Simulation summary

1. Bi3Sb3Se4Te5 in P1, neutral Se interstitial, 30-atom cell, from the pure elements: r²SCAN+D3(BJ) E_f 0.73 eV
2. monoclinic SiGe in No. 8, V_Si^0 (site 4 of 5), Ge-rich environment, 30 atoms per supercell: DFT-LDA (remark: doubtful: it includes the strain energy of another functional's geometry) E_f 3.17 eV
3. rhombohedral ScGaN2 in No. 166, N_Ga^0, 28-atom host supercell, chemical potentials taken from the elemental phases: r²SCAN E_f 5.62 eV
4. HfTaS2Te2, V_Hf^0 in a sheet, 36-atom host supercell, chemical potentials taken from the elemental phases: GGA-PBE (remark: doubtful: it includes the strain energy of another functional's geometry) E_f 3.18 eV
5. orthorhombic MgZnO2 in No. 31, Zn_i^0, 32-atom host supercell, chemical potentials taken from the elemental phases: PBE+D3(BJ) (remark: doubtful: it includes the strain energy of another functional's geometry) E_f 3.39 eV
6. monoclinic Hf2Zr3N5 in No. 12, V_N^0 (next to 6 Hf), 30-atom host supercell, chemical potentials taken from the elemental phases: GGA-PBE (remark: doubtful) E_f 3.05 eV
7. face-centered cubic Pt, V_Pt^0, 27-atom host supercell, chemical potentials taken from the elemental phases: EAM (force field) E_f 1.95 eV; vs lab value: Pt (Fm-3m): vacancy formation energy = 1.54 eV (single crystal, bulk vacancy, from islands on (111) surface, island size change kinetics)
8. monoclinic Pb5S4Se in No. 12, Li_i^0, 30-atom host supercell, chemical potentials taken from the elemental phases: DFT-LDA E_f -0.34 eV
9. tetragonal Pt3Fe in No. 123, N_i^0, Pt-rich environment, 32 atoms per supercell: SevenNet-0 (machine-learned potential) E_f 2.14 eV
10. AlB2-type CrB2 in No. 191, V_Cr^0, B-rich environment, 24 atoms per supercell: GGA-PBEsol E_f -0.03 eV
11. tetragonal HfZrSi2O8 in No. 119, O_i^0, 36-atom host supercell, chemical potentials taken from the elemental phases: vdW-DF-cx (remark: doubtful: it includes the strain energy of another functional's geometry) E_f 1.99 eV
12. rhombohedral Ti2CN in No. 166, V_C^0, 28-atom host supercell, chemical potentials taken from the elemental phases: SevenNet-0 (machine-learned potential) E_f 1.08 eV
13. Hf2S2SeTe in P3m1, neutral Te interstitial, 24-atom cell, from the pure elements: r²SCAN+D3(BJ) E_f 2.83 eV
14. trigonal GeSi3 in No. 156, Ge_Si^0 (next to 1 Ge and 3 Si), biaxially strained by -1.5% in the (0001) plane, supercell of 36 atoms, silicon-rich: r²SCAN (remark: doubtful: it includes the strain energy of another functional's geometry) E_f -0.10 eV
15. tetragonal Hf3ZrN4 in No. 139, C_i^0, 32-atom host supercell, chemical potentials taken from the elemental phases: WC (remark: doubtful: it includes the strain energy of another functional's geometry) E_f 4.06 eV
16. tetragonal In2GaAlP4 in No. 82, V_In^0 (site 1 of 2), 32-atom host supercell, chemical potentials taken from the elemental phases: DFT-LDA (remark: doubtful: it includes the strain energy of another functional's geometry) E_f 4.30 eV